Calculated properties

We ran HSE06 on an Y_Hf center in HfO2 [Pca21, #29] (charge 0, spin 1/2, about C1 symmetry, nucleus: O with 3 Hf at 2.05 to 2.15 Å, 2.71 Å from the atom with the most spin) (remark: a lower, rearranged state exists; the defect's images may have set the spin's place; the electron may be partly the host's own) and found that its smallest-magnitude principal value of the ¹⁷O hyperfine tensor is 0.93 MHz, its ¹⁷O principal hyperfine coupling constant (middle by magnitude) is 1.14 MHz, its largest-magnitude principal value of the ¹⁷O hyperfine tensor is -18.5 MHz and its core-polarisation term of the isotropic ¹⁷O HFCC is 5.38 MHz.